Within HSE06+SOC, n-type carriers in aluminum orthovanadate (AlVO₄) in Cmcm is found to have a thermopower at 300 K for a doping level of 1e+18 cm⁻³ of -753 μV/K, a thermopower at 300 K for a doping level of 1e+19 cm⁻³ of -555 μV/K, a thermopower at 300 K for a doping level of 1e+20 cm⁻³ of -363 μV/K and a thermopower at 300 K for a doping level of 1e+21 cm⁻³ of -202 μV/K. Within r2SCAN+SOC, n-type carriers in Ge₂OF₄ in Cc is found to have a thermopower at 300 K for a doping level of 1e+18 cm⁻³ of -589 μV/K, a thermopower at 300 K for a doping level of 1e+19 cm⁻³ of -392 μV/K, a thermopower at 300 K for a doping level of 1e+20 cm⁻³ of -201 μV/K and a thermopower at 300 K for a doping level of 1e+21 cm⁻³ of -51 μV/K. Within HSE06+SOC, n-type carriers in CsNa₃P₄O₁₂·4H₂O in Imm2 is found to have a thermopower at 300 K for a doping level of 1e+18 cm⁻³ of -412 μV/K, a thermopower at 300 K for a doping level of 1e+19 cm⁻³ of -221 μV/K and a thermopower at 300 K for a doping level of 1e+20 cm⁻³ of -72 μV/K. P-type transport in chalcopyrite copper indium telluride was studied in r2SCAN+SOC (remark: The undoped crystal's own electrons and holes change the coefficient by 10 μV/K or more up to 10¹⁸ per cm³ at 600 K and up to 10¹⁹ at 900 K, and the second set's often at heavier doping and lower temperature too. Those values, of which some even have their sign reversed, hang on the gap, and on giving electrons and holes the same relaxation time. r2SCAN usually makes a gap too narrow. HSE06 gives these bands a gap of 0.80 eV), where its thermopower at 300 K for a doping level of 1e+18 cm⁻³ equals 439 μV/K, its thermopower at 300 K for a doping level of 1e+19 cm⁻³ equals 248 μV/K, its thermopower at 300 K for a doping level of 1e+20 cm⁻³ equals 93 μV/K and its thermopower at 300 K for a doping level of 1e+21 cm⁻³ equals 34 μV/K. Within r2SCAN+SOC, p-type transport in SnInTe in R3̄m (remark: The undoped crystal's own electrons and holes change the coefficient by 10 μV/K or more up to 10¹⁸ per cm³ at 300 K, up to 10¹⁹ at 600 K and up to 10¹⁹ at 900 K, and the second set's often at heavier doping and lower temperature too. Those values, of which some even have their sign reversed, hang on the gap, and on giving electrons and holes the same relaxation time. r2SCAN usually makes a gap too narrow. HSE06 gives these bands a gap of 0.20 eV) is found to have a thermopower at 300 K for a doping level of 1e+18 cm⁻³ of 145 μV/K, a thermopower at 300 K for a doping level of 1e+19 cm⁻³ of 160 μV/K and a thermopower at 300 K for a doping level of 1e+20 cm⁻³ of 57 μV/K. N-type carriers in half-Heusler PtScSb was studied in r2SCAN+SOC (remark: The undoped crystal's own electrons and holes change the coefficient by 10 μV/K or more up to 10¹⁸ per cm³ at 600 K and up to 10¹⁹ at 900 K, and the second set's often at heavier doping and lower temperature too. Those values, of which some even have their sign reversed, hang on the gap, and on giving electrons and holes the same relaxation time. HSE06 gives these bands a gap of 0.79 eV), where its thermopower at 300 K for a doping level of 1e+18 cm⁻³ equals -639 μV/K, its thermopower at 300 K for a doping level of 1e+19 cm⁻³ equals -441 μV/K, its thermopower at 300 K for a doping level of 1e+20 cm⁻³ equals -246 μV/K and its thermopower at 300 K for a doping level of 1e+21 cm⁻³ equals -83 μV/K. P-type transport in β-molybdenum digermanide was studied in HSE06+SOC, where its thermopower at 300 K for a doping level of 1e+18 cm⁻³ equals 2 μV/K, its thermopower at 300 K for a doping level of 1e+19 cm⁻³ equals 2 μV/K, its thermopower at 300 K for a doping level of 1e+20 cm⁻³ equals 3 μV/K and its thermopower at 300 K for a doping level of 1e+21 cm⁻³ equals 5 μV/K. N-type carriers in Mo₂Sb₂O₁₁ in R3̄m was studied in r2SCAN+SOC, where its thermopower at 300 K for a doping level of 1e+18 cm⁻³ equals -549 μV/K, its thermopower at 300 K for a doping level of 1e+19 cm⁻³ equals -351 μV/K, its thermopower at 300 K for a doping level of 1e+20 cm⁻³ equals -157 μV/K and its thermopower at 300 K for a doping level of 1e+21 cm⁻³ equals -69 μV/K. P-type transport in TiPtSr₂O₆ in I4/m was studied in r2SCAN+SOC (remark: The undoped crystal's own electrons and holes change the coefficient by 10 μV/K or more up to 10¹⁸ per cm³ at 900 K, and the second set's often at heavier doping and lower temperature too. Those values hang on the gap, and on giving electrons and holes the same relaxation time. r2SCAN usually makes a gap too narrow. HSE06 gives these bands a gap of 2.48 eV), where its thermopower at 300 K for a doping level of 1e+18 cm⁻³ equals 699 μV/K, its thermopower at 300 K for a doping level of 1e+19 cm⁻³ equals 501 μV/K, its thermopower at 300 K for a doping level of 1e+20 cm⁻³ equals 310 μV/K and its thermopower at 300 K for a doping level of 1e+21 cm⁻³ equals 141 μV/K. Within HSE06+SOC, p-type transport in α-niobium dioxide (remark: The holes are so heavy that they may hop rather than move in bands, which the calculation assumes) is found to have a thermopower at 300 K for a doping level of 1e+18 cm⁻³ of 722 μV/K, a thermopower at 300 K for a doping level of 1e+19 cm⁻³ of 524 μV/K, a thermopower at 300 K for a doping level of 1e+20 cm⁻³ of 330 μV/K and a thermopower at 300 K for a doping level of 1e+21 cm⁻³ of 169 μV/K. Electrons in LaHO in P4/nmm was studied in HSE06+SOC, where its thermopower at 300 K for a doping level of 1e+18 cm⁻³ equals -426 μV/K, its thermopower at 300 K for a doping level of 1e+19 cm⁻³ equals -234 μV/K, its thermopower at 300 K for a doping level of 1e+20 cm⁻³ equals -82 μV/K and its thermopower at 300 K for a doping level of 1e+21 cm⁻³ equals -37 μV/K. P-type transport in Y₄C₇ in P2₁/c was studied in r2SCAN+SOC (remark: The undoped crystal's own electrons and holes change the coefficient by 10 μV/K or more up to 10¹⁹ per cm³ at 300 K, up to 10²⁰ at 600 K and up to 10²⁰ at 900 K, and the second set's often at heavier doping and lower temperature too. Those values, of which some even have their sign reversed, hang on the gap, and on giving electrons and holes the same relaxation time. r2SCAN usually makes a gap too narrow. HSE06 gives these bands a gap of 0.33 eV), where its thermopower at 300 K for a doping level of 1e+18 cm⁻³ equals -28 μV/K, its thermopower at 300 K for a doping level of 1e+19 cm⁻³ equals 146 μV/K, its thermopower at 300 K for a doping level of 1e+20 cm⁻³ equals 81 μV/K and its thermopower at 300 K for a doping level of 1e+21 cm⁻³ equals 37 μV/K.